MoO6PTl (space group Fddd) by r2SCAN shifted to the HSE06 gap -> refractive index in the long-wavelength limit 1.98, electronic part of the relative permittivity (εel) 3.93, n at 589 nm 2.04, long-wavelength refractive-index anisotropy 0.116, refractive-index anisotropy at 589 nm 0.129, reciprocal dispersive power 22
K2C4O2S2·2H2O (space group P21/c) by r2SCAN+rVV10 shifted to the HSE06 gap -> refractive index in the long-wavelength limit 2.03, electronic part of the relative permittivity (εel) 4.11, n at 589 nm 2.72, long-wavelength refractive-index anisotropy 0.702, refractive-index anisotropy at 589 nm 2.035, direct absorption edge (α = 1 μm⁻¹) 1.98 eV
BaCd2CoF8 (space group P2/m) by r2SCAN+U shifted to the HSE06 gap -> refractive index in the long-wavelength limit 1.56, electronic part of the relative permittivity (εel) 2.43, n at 589 nm 1.57, long-wavelength refractive-index anisotropy 0.031, refractive-index anisotropy at 589 nm 0.032, reciprocal dispersive power 58
Au2BiK4Sb (space group Amm2) by r2SCAN+rVV10 shifted to the HSE06 gap -> refractive index in the long-wavelength limit 2.85, electronic part of the relative permittivity (εel) 8.12, n at 589 nm 3.95, long-wavelength refractive-index anisotropy 0.722, refractive-index anisotropy at 589 nm 1.763, direct absorption edge (α = 1 μm⁻¹) 1.83 eV
Na2Al2Si3O10·2H2O (space group Fdd2) by r2SCAN shifted to the HSE06 gap -> refractive index in the long-wavelength limit 1.47, electronic part of the relative permittivity (εel) 2.17, n at 589 nm 1.48, long-wavelength refractive-index anisotropy 0.007, refractive-index anisotropy at 589 nm 0.007, reciprocal dispersive power 79; vs expt.: refractive index = 1.48 (natrolite, at 589 nm, single value), size of the birefringence = 0.013 (natrolite, at 589 nm)
CrPdRb2S4 (space group Fddd) by r2SCAN+rVV10 shifted to the HSE06 gap -> refractive index in the long-wavelength limit 2.62, electronic part of the relative permittivity (εel) 6.85, n at 589 nm 2.98, long-wavelength refractive-index anisotropy 0.611, refractive-index anisotropy at 589 nm 1.703, direct absorption edge (α = 1 μm⁻¹) 1.36 eV
In2O6Rb3Tl (space group C2/m) by r2SCAN shifted to the HSE06 gap -> refractive index in the long-wavelength limit 1.98, electronic part of the relative permittivity (εel) 3.92, n at 589 nm 2.04, long-wavelength refractive-index anisotropy 0.098, refractive-index anisotropy at 589 nm 0.108, reciprocal dispersive power 19
C6H3Br3O2 (space group P212121) by r2SCAN+rVV10 shifted to the HSE06 gap -> refractive index in the long-wavelength limit 1.88, electronic part of the relative permittivity (εel) 3.54, n at 589 nm 1.93, long-wavelength refractive-index anisotropy 0.310, refractive-index anisotropy at 589 nm 0.347, reciprocal dispersive power 23
Cl6KLiRu (space group P-31c) by r2SCAN+rVV10 shifted to the HSE06 gap -> refractive index in the long-wavelength limit 1.95, electronic part of the relative permittivity (εel) 3.80, n at 589 nm 1.45, long-wavelength refractive-index anisotropy 0.062, refractive-index anisotropy at 589 nm 0.300, direct absorption edge (α = 1 μm⁻¹) 1.79 eV
CsCuF6Ru (space group C2/c) by r2SCAN shifted to the HSE06 gap -> refractive index in the long-wavelength limit 1.81, electronic part of the relative permittivity (εel) 3.27, n at 589 nm 2.20, long-wavelength refractive-index anisotropy 0.176, refractive-index anisotropy at 589 nm 0.565, direct absorption edge (α = 1 μm⁻¹) 2.38 eV
AlCl6NaV (space group P-31c) by r2SCAN+U shifted to the HSE06 gap -> refractive index in the long-wavelength limit 1.75, electronic part of the relative permittivity (εel) 3.05, n at 589 nm 1.77, long-wavelength refractive-index anisotropy 0.036, refractive-index anisotropy at 589 nm 0.040, reciprocal dispersive power 43
FeNa2Se2 (space group Ibam) by r2SCAN shifted to the HSE06 gap -> refractive index in the long-wavelength limit 2.31, electronic part of the relative permittivity (εel) 5.34, n at 589 nm 2.85, long-wavelength refractive-index anisotropy 0.398, refractive-index anisotropy at 589 nm 1.339, direct absorption edge (α = 1 μm⁻¹) 2.20 eV
BrClCs6O2 (space group R3) by r2SCAN+rVV10 shifted to the HSE06 gap -> refractive index in the long-wavelength limit 1.74, electronic part of the relative permittivity (εel) 3.01, n at 589 nm 1.79, long-wavelength refractive-index anisotropy 0.018, refractive-index anisotropy at 589 nm 0.006, direct absorption edge (α = 1 μm⁻¹) 3.13 eV
AmBiO6Sr2 (space group P2_1/c) by r2SCAN shifted to the HSE06 gap -> refractive index in the long-wavelength limit 2.65, electronic part of the relative permittivity (εel) 7.05, n at 589 nm 2.92, long-wavelength refractive-index anisotropy 0.158, refractive-index anisotropy at 589 nm 1.425, direct absorption edge (α = 1 μm⁻¹) 1.71 eV
Cl10CoY6 (space group P-1) by r2SCAN+rVV10 shifted to the HSE06 gap -> refractive index in the long-wavelength limit 2.41, electronic part of the relative permittivity (εel) 5.80, n at 589 nm 2.16, long-wavelength refractive-index anisotropy 0.134, refractive-index anisotropy at 589 nm 0.441, direct absorption edge (α = 1 μm⁻¹) 0.88 eV
Na2LiBe2F7 (space group P-421m) by r2SCAN shifted to the HSE06 gap -> refractive index in the long-wavelength limit 1.32, electronic part of the relative permittivity (εel) 1.75, n at 589 nm 1.32, long-wavelength refractive-index anisotropy 0.001, refractive-index anisotropy at 589 nm 0.001, reciprocal dispersive power 130
GeO2Rb2Se (space group C2/m) by r2SCAN+rVV10 shifted to the HSE06 gap -> refractive index in the long-wavelength limit 1.79, electronic part of the relative permittivity (εel) 3.21, n at 589 nm 1.83, long-wavelength refractive-index anisotropy 0.194, refractive-index anisotropy at 589 nm 0.221, reciprocal dispersive power 25
CsMgI3 (cesium magnesium iodide) (space group P6_3/mmc) by r2SCAN+rVV10 shifted to the HSE06 gap -> refractive index in the long-wavelength limit 1.93, electronic part of the relative permittivity (εel) 3.74, n at 589 nm 1.99, long-wavelength refractive-index anisotropy 0.002, refractive-index anisotropy at 589 nm 0.004, reciprocal dispersive power 25
BiScO3 (space group Pnma) by r2SCAN shifted to the HSE06 gap -> refractive index in the long-wavelength limit 2.38, electronic part of the relative permittivity (εel) 5.64, n at 589 nm 2.47, long-wavelength refractive-index anisotropy 0.050, refractive-index anisotropy at 589 nm 0.054, reciprocal dispersive power 21
Rb2Se2SiTe (space group C2/m) by r2SCAN+rVV10 shifted to the HSE06 gap -> refractive index in the long-wavelength limit 2.09, electronic part of the relative permittivity (εel) 4.38, n at 589 nm 2.20, long-wavelength refractive-index anisotropy 0.203, refractive-index anisotropy at 589 nm 0.273, direct absorption edge (α = 1 μm⁻¹) 3.02 eV
NaO8Rb3Ru2 (space group P-3m1) by r2SCAN shifted to the HSE06 gap -> refractive index in the long-wavelength limit 1.89, electronic part of the relative permittivity (εel) 3.56, n at 589 nm 1.97, long-wavelength refractive-index anisotropy 0.067, refractive-index anisotropy at 589 nm 0.067, direct absorption edge (α = 1 μm⁻¹) 2.63 eV
Ba2O5U (space group C2/c) by r2SCAN shifted to the HSE06 gap -> refractive index in the long-wavelength limit 1.94, electronic part of the relative permittivity (εel) 3.74, n at 589 nm 1.97, long-wavelength refractive-index anisotropy 0.084, refractive-index anisotropy at 589 nm 0.084, reciprocal dispersive power 33
ClCuI (space group P-1) by r2SCAN+rVV10 shifted to the HSE06 gap -> refractive index in the long-wavelength limit 2.55, electronic part of the relative permittivity (εel) 6.50, n at 589 nm 4.94, long-wavelength refractive-index anisotropy 1.076, refractive-index anisotropy at 589 nm 4.846, direct absorption edge (α = 1 μm⁻¹) 1.81 eV
CeSI (cerium sulfide iodide) (space group Pbca) by r2SCAN+rVV10 shifted to the HSE06 gap -> refractive index in the long-wavelength limit 2.25, electronic part of the relative permittivity (εel) 5.05, n at 589 nm 2.34, long-wavelength refractive-index anisotropy 0.066, refractive-index anisotropy at 589 nm 0.079, reciprocal dispersive power 16